First-principles data

According to PET-OMAD-S (machine-learned potential), MgLaYAl [F-43m] has a longitudinal wave speed c_L in a polycrystal of 4.205 km/s, a polycrystalline shear wave velocity of 2.313 km/s and an elastic-constant Debye temperature T_D of 259.6 K.